Calculations on PtPdMn<sub>2</sub>Te<sub>8</sub> [C2/m] with BEEF-vdW (remark: doubtful: it includes the strain energy of another functional's geometry) yield an alloy formation enthalpy from the P2/m parent compounds MnPdTe<sub>4</sub> and MnPtTe<sub>4</sub> of 0.578 meV/atom.
Calculations on carbon at the boron position (C<sub>B</sub>) (site 3 of 4) in NiCo<sub>2</sub>FeB<sub>4</sub> [Pm] (sublattice concentration 1/16) with HSE06 yield a substitution energy E<sub>sub</sub> of 2.4 eV.
Calculations on V<sub>2</sub>ZrCaO<sub>8</sub> [I-4m2] with r2SCAN+D3(BJ)-ATM yield a calculated electronic band gap of 2.9 eV.
Calculations on gold at the palladium position (Au<sub>Pd</sub>) in PtPdCaGe<sub>2</sub> [I-4m2] (sublattice concentration 1/5) with SevenNet-0 (machine-learned potential) yield a substitution energy E<sub>sub</sub> of 0.8 eV.